Calculated properties

diamond cubic elemental silicon, Si vacancy, net charge +2 e; HSE06 hybrid DFT (remark: from a small supercell, whose images affect the defect strongly; a lower structure may have been missed; this charge state may not be the stable one); d(vac–Si) for the 4 Si atoms closest to the vacancy 2.46 angstrom
beta-trisilicon tetranitride (space group P63/m), N vacancy, defect of charge +1 at the 6h site of N; HSE06 hybrid DFT (remark: its small supercell probably lowers the symmetry; a lower structure may have been missed; this charge state may not be the stable one); d(vac–Si) for the 2 Si atoms closest to the vacancy 1.72 angstrom; distance from the vacancy to the 3rd nearest Si atom 1.86 angstrom
3C-SiC (space group F-43m), vacancy on C's site, charge +2; DFT (PBEsol) (remark: from a small supercell, whose images affect the defect strongly; a lower structure may have been missed; this charge state may not be the stable one); d(vac–Si) for the 4 Si atoms closest to the vacancy 2.00 angstrom